DFT results

1. Nb3C [Pmmn], interstitial Si: r2SCAN (remark: with one C atom pushed out of its site) volume that one added Si atom takes up 19.4 Å³